First-principles data

crystal & space group & case & theory & remark & result \\
\hline
Ti at the coincidence interface of Cu(111) with Ti(0001) & - & solute coverage 1 atom per 0.66 nm², 4:3 coincidence cell, 30° rotation, Ti strained -0.6% and -0.6% & RPBE & the same calculation in r2SCAN missed its lab check; an idealized interface, with no sites tried inside the Ti; the conductor would break within itself first & ΔW$_{sep}$ per solute atom (Rice-Wang), solute on the Cu fracture surface, negative for embrittlement 0.06 eV \\
amorphous In-Ga-Zn oxide (In:Ga:Zn = 2:1:1) & - & In atom (bonded to 6 O; 3.97 Å from the defect) at an O vacancy (charge 0; the missing O was bonded to 1 In, 1 Ga and 1 Zn; nearest metals Zn at 1.5 Å, Ga at 1.7 Å, In at 2.1 Å, Ga at 2.9 Å and Zn at 3.5 Å) & HSE06 on r2SCAN geometries & such values missed their lab check, which had only other elements; a learned potential made the glass & ¹¹⁵In quadrupolar coupling constant C_Q 221 MHz \\
gaseous RuFCl & - & name: chlorofluororuthenium & ωB97M-V//ωB97X-D3(BJ) & - & proportion of Ru 4d character in the vertically ionised molecular orbital 100 %; RMS radius of the vertically ionized orbital 1.0 angstrom \\
B2 PdIn & - & cell and coordinates from the r²SCAN meta-GGA & DFT-PBEsol & - & mean Fermi velocity v$_F$ 10.7 ×10⁵ m/s \\
dried amorphous SiO$_2$ surface exposing strained Si sites (free OH density 1.4 nm⁻²) & - & reaction [C4H9S]* + Hf(NMe2)4 → NMe2* + [C4H9S]Hf(NMe2)3 (Hf(NMe2)4 = tetrakis(dimethylamido)hafnium) at a full inhibitor layer of butanethiol (bound by BuSH → C4H9S* + H*; 0.7 per nm²), 1.45 nm² supercell & r2SCAN+rVV10 & not checked against measurements; an unconfirmed saddle; one patch of a glass that a learned potential made; the slab has a lower form & energy of the transition state with respect to the separated reactants -0.48 eV; surface reaction barrier starting from the adsorbed state 1.67 eV \\
Rh(111) (clean surface) & - & surface Rh atom (bonded to 9 Rh, and to Cl and Si of the adsorbate; 0.1 Å above the adsorbate-free surface's top heavy atom) beside reacted SiH2Cl2 (split into Cl2Si (on Rh) and 2 × H (on Rh)), adsorbed at an areal density of 1.01/nm² & PBEsol ΔSCF on r2SCAN+rVV10 geometries & its lab check passed, but had no case like this; other products may be lower & binding energy of the Rh 3d5/2 photoemission line (zero at the Fermi level, calibrated using one measured line) 306.94 eV; Rh 3d5/2 chemical shift referenced to the substrate's own Rh 3d5/2 line -0.28 eV \\
Nb$_5$B$_6$ & Cmmm & r²SCAN geometry, a < c < b setting & LAK & - & mean Fermi velocity v$_F$ 6.59 ×10⁵ m/s \\
pair of Ru(0001) electrodes separated by amorphous HfO$_2$ & - & mean line of the regular Ru atoms inside the electrode in a stack & LAK ΔSCF on r2SCAN geometries & one small model of the interface; the stack has a lower, rebuilt form & ΔBE (Ru 3d, Fermi-referenced solid minus vacuum-referenced RuO$_4$ gas) -15.24 eV \\
Ru(CH3C(O)CC(CH3)O)(acac) adsorbed on Ru/Si-terminated CsCl-type RuSi(110) & - & acac: acetylacetonate & RPBE//rev-vdW-DF2 & the same calculation in rev-vdW-DF2 missed its lab check & formation energy ΔE$_f$ with respect to solid ruthenium and gaseous CH$_4$, H$_2$O and H$_2$ 14.84 eV \\
TiN(111)–orthorhombic Hf$_{0.5}$Zr$_{0.5}$O$_2$–TiN(111) sandwich structure with its oxygen content raised by 5.6 atoms/nm² & - & Ti atom (bonded to 3 N at 2.07 to 2.10 Å and 2 O at 2.15 to 2.37 Å; 2.1 Å from the defect's centre; in the electrode's outer plane that the polarization points away from) at an O vacancy (1.3 Å outside the electrode's outer plane that the polarization points away from) in a stack & r2SCAN ΔSCF & atoms' shifts narrowly missed their lab check; one small model of the interface; the oxide has a head-to-head domain wall & titanium 2p3/2 photoelectron binding energy E$_b$ below the Fermi level, calibrated to one experimental reference line 454.78 eV; shift in the titanium 2p binding energy from its average in the interior of the electrode in the structure without the defect -0.37 eV \\
H loss from adsorbed CHOH to give COH* and H* on β-Mo$_2$N(001) with Mo/N termination & - & - & harmonic transition-state theory on optB88-vdW//rev-vdW-DF2 & the same calculation in rev-vdW-DF2 missed its lab check on barriers; the program warned about an electronic state; only an estimate, as no saddle converged & 200 °C forward rate constant, log10(k/s⁻¹) 10.0; 300 °C forward rate constant, log10(k/s⁻¹) 10.5; 400 °C forward rate constant, log10(k/s⁻¹) 10.9 \\
vacancy of W beside O on Se's site in free-standing monolayer 2H-WSe2 & - & - & rev-vdW-DF2 & not checked against measurements & formation energy when neutral (from O2 gas, bcc W and solid Se) 2.98 eV \\
CF$_2$ on a hydroxylated hexagonal La$_2$O$_3$(0001) slab with 10.0 surface OH per nm² & - & undissociated, 0.83 molecules/nm² & r2SCAN+rVV10 & not checked against measurements; one of several forms of this termination; the surface is metastable, as it has a lower form; at best metastable, as a reacted form is lower in r2SCAN+rVV10; a bond of the surface opens & adsorption energy (negative if bound) -1.77 eV \\
underdense amorphous InGaZnO$_4$ of density 5.53 g/cm³ & - & O atom (bonded to 1 In and 2 Ga; 3.82 Å from the defect) at an O vacancy holding two H (charge 0; as two H on metals; the missing O was bonded to 1 Ga and 2 Zn; nearest metals Zn at 1.7 Å, Ga at 2.2 Å, Zn at 2.6 Å, Zn at 3.3 Å and Ga at 3.7 Å) & LAK on r2SCAN geometries & such values missed their lab check; a learned potential made the glass; includes a lasting rearrangement of the glass & ¹⁷O QCC (C_Q) 4.64 MHz \\
hydroxylated α-Al2O3(0001), with 15.3 bridging OH per nm² & - & Cl atom (in Cl2Zr; bonded to Zr; accepting an H bond from O) of the adsorbed product of the step O-H* + O-ZrCl3* → (O)2ZrCl2* + HCl (earlier: ZrCl4 binds at O-H and loses Cl as HCl), coverage 0.73 per nm² & HSE06 ΔSCF on r2SCAN+rVV10 geometries & not checked against measurements; the product may have lower forms & Cl 2p3/2 core-level shift with respect to Zr-bound Cl in gaseous ZrCl$_4$ -3.33 eV \\
aqueous conversion of [Ce(C2H4NO2)2(H2O)5]⁺ (tricapped trigonal prismatic, doublet, ligand bound by 2 amine N and 2 carboxyl O) to [Ce(C2H4NO2)2(H2O)6]⁺ (capped square antiprismatic, doublet, ligand bound by 1 amine N and 2 carboxyl O) & - & balanced by liquid water; ligand, in any protonation state: glycinate & PBE0-D3(BJ)/SMD//B3LYP-D4 with no outer waters & not checked against measurements & standard free energy change ΔG° at 25 °C 8.0 kJ/mol \\
gas-phase ion-pair formation e⁻ + RuCp(CO) → Ru(CO)⁺ + Cp⁻ + e⁻ & - & - & ωB97M-V//ωB97X-D3(BJ) & not checked against measurements; unsure, as CCSD(T) disagrees & reaction threshold energy from thermochemistry at 0 K 9.18 eV \\
hydrogen interstitial (H_i) in amorphous In-Zn oxide with In:Zn = 1:1 & - & 162-atom supercell, sample 7 & DD-PBE0 + transition-state theory with r2SCAN prefactors & a learned potential made the glass; the activation energy is too high, to judge by measurements & base-10 logarithm of the defect diffusivity in cm²/s at 100 °C in the +1 charge state -16.9; base-10 logarithm of the defect diffusivity in cm²/s at 200 °C in the +1 charge state -13.6; base-10 logarithm of the defect diffusivity in cm²/s at 300 °C in the +1 charge state -11.5; base-10 logarithm of the defect diffusivity in cm²/s at 400 °C in the +1 charge state -10.0 \\
gaseous MoO2Br⁺ & - & cation of: bromodioxomolybdenum & ωB97M-V//ωB97X-D3(BJ) & - & ground-state spin multiplicity (2S + 1) 1 \\
vitreous LaAlO$_3$ & - & reaction La-O + NH3 → La-NH2 + H-O of one molecule with one La-O bond, one typical site with d(La–O) = 2.33 Å, CN(attacked La) = 7 O, CN(leaving O) = 1 Al + 2 La, angles at O = 98° and 131° to this bond & transition-state theory on r2SCAN+rVV10 & not checked against measurements; a learned potential made the glass; other bonds change too; may be several orders of magnitude too high; the search is unsure in glasses with a metal; no tunnelling or back reaction & log10 of the reaction rate constant k in s⁻¹ at 25 °C, starting from the molecular precursor state beside the bond 10.5; reaction rate per bond at 25 °C in equilibrium with a gas reservoir at 1 bar (log10 of the value in s⁻¹) -23.8 \\
4H-SiC & P6$_3$mc & defect pair of an O interstitial and a B dopant on a C site, 4H polytype, charge -1, Cs symmetry, atom: the defect's B, with 1 O and 3 Si as neighbours & DFT-r2SCAN & - & on-site force constant along the stiffest axis (all other atoms fixed) 37.4 eV/Å²; middle eigenvalue of the on-site force-constant matrix with all other atoms held fixed 28.5 eV/Å²; on-site force constant along the softest direction (all other atoms fixed) 23.1 eV/Å² \\
W(CO)$_6$ on amorphous Si$_3$N$_4$ bearing NH$_2$ and NH at 4.3 and 4.3 per nm², respectively & - & undissociated, 0.86 molecules/nm² & HSE06-D3//r2SCAN+rVV10 & not checked against measurements; one small patch, and a learned potential made the glass; the surface is metastable, as it has a lower form; at best metastable, as a reacted form is lower in r2SCAN+rVV10 & adsorption energy (negative if bound) -0.72 eV \\
electron-attachment-induced fragmentation of vapor-phase SnFCl$_2$ into SnFCl⁻ and neutral Cl & - & - & ωB97M-V//ωB97X-D3(BJ) & not checked against measurements & reaction threshold energy from thermochemistry at 0 K 0.37 eV \\
amorphous Ta$_2$O$_5$ film surface with an areal OH density of 4.7/nm² & - & reaction O-H* + Hf(NMe2)4 → O-Hf(NMe2)3* + HNMe2 (Hf(NMe2)4 = tetrakis(dimethylamido)hafnium) at a full inhibitor layer of acetic acid (bound by AcOH + OH* → C2H3O2* + H2O; 3.9 per nm²), less one molecule per cell,, 1.27 nm² slab cell, gas phase at 10 Pa & transition-state theory on r2SCAN+rVV10 & not checked against measurements; from a constrained structure, not a true saddle; one patch of a glass that a learned potential made; the separated products may be too high; the slab has a lower form; with estimated vibrations & log10(net TOF / s⁻¹) at 150 °C, without competing reactions 4.1; log10(net TOF / s⁻¹) at 250 °C, without competing reactions 4.1; log10(net TOF / s⁻¹) at 350 °C, without competing reactions 3.9 \\
the aqueous oxidation of the Si-Si bond of Si(OH)2-Si on an edge of a ten-atom cage cut from silicon and capped with H, as on a (100) face (a cluster model of silicon) by H2O2 & - & 3 further explicit waters, etchant at 1 mol/L, multistep oxidation & PBE0-D3(BJ)/SMD//B3LYP-D4 & this method missed its lab check & ΔG$_{RC}$ relative to isolated reactants (T = 25 °C) 16.6 kJ/mol; Gibbs free energy of the intermediate (adduct) relative to the separated reactants at 25 °C 67.1 kJ/mol; free energy of the second transition state (formation of the Si-O bond, cleavage of the Si-Si and O-O bonds and 2 hydrogen transfers) with respect to the isolated reactants at 25 °C 69.4 kJ/mol; relative Gibbs energy of the post-reaction complex (25 °C, separated reactants as zero) -480.5 kJ/mol \\
elementary step cyclo[C(CHCH)CHCHCHCHCH]* + O* -> cyclo[C(CHC)CHCHCHCHCH]* + OH* on the Ru(10$\bar{1}$5) surface & - & - & r2SCAN+rVV10//rev-vdW-DF2 & not checked against measurements & ΔE$_{rxn}$ (species adsorbed separately) -0.09 eV \\
Ta & Im$\bar{3}$m & Si diffusing by the vacancy mechanism, on the Ta sublattice, in a pair with one Ta vacancy & DFT-r2SCAN & - & Bader atomic charge of silicon in the transition-state configuration -1.15 e; magnetic moment of Si at the transition state 0.0 μB; transition-state relaxation volume -12.8 Å^3; closest Si-Ta contact in the saddle-point configuration 2.77 angstrom \\
an extra Ir atom in amorphous Ta4N5 & - & relaxed from the largest voids, mean over sites & PBEsol on r2SCAN geometries & the same calculation in r2SCAN missed its lab check; a learned potential made the glass; the glass settled further at some sites; single hops understate the barrier to diffusion & lowest single-hop migration barrier 1.38 eV; solution energy at the easiest hop's saddle against bulk Ir 2.13 eV \\
Cu2O(100) with 5.6 bridging OH per nm² (a model of copper's native oxide) & - & reaction O-[C6H11]* + Hf(NMe2)4 → O-Hf(NMe2)3* + [C6H11]NMe2 (Hf(NMe2)4 = tetrakis(dimethylamido)hafnium) at a full inhibitor layer of 3-hexyne (bound by hexyne + H* → C6H11*; 2.8 per nm²), 1.43 nm² cell & rev-vdW-DF2//r2SCAN+rVV10 & not checked against measurements; a higher saddle may lie on the way; from a constrained structure, not a true saddle & energy of the transition state with respect to the separated reactants 2.95 eV; surface reaction barrier starting from the adsorbed state 3.44 eV \\
gas-phase reaction SbH3 + NH3 → SbH2(NH2) + H2 & - & - & CCSD(T)//PBE0-D3(BJ) & not checked against measurements; the barrier from the reactants' complex may be much higher & one-step activation enthalpy at 298 K relative to the separated reactants 191.9 kJ/mol \\
cleavage of fluorine from surface-bound SiFI₂, with SiI₂ and F both staying adsorbed, on tetragonal WSi₂(112) terminated by silicon & - & - & r2SCAN+rVV10//rev-vdW-DF2 & the same calculation in rev-vdW-DF2 missed its lab check; the surface itself rearranges & activation barrier relative to the adsorbed reactant 1.06 eV \\
adsorbed AlH(CH$_3$)$_2$Cl on Al-terminated Al$_3$Ti(110) & - & - & rev-vdW-DF2 & - & total net Bader charge summed over the adsorbate atoms -1.36 e; ΔWF on adsorption, 1.4 nm² per adsorbate -0.03 eV; highest-frequency harmonic mode of the adsorbate 3009 cm-1 \\